Ag2ScAlO4 in P2/c, 2 + 2 superlattice; MACE-MPA-0 (machine-learned potential); bulk modulus 138 GPa
SnZn2GeAs4 in Pc, #7, superlattice, 2/2 stacking; PET-OMAD-S (machine-learned potential) (remark: doubtful: a label or description may not fit the structure that was computed); bulk modulus 61 GPa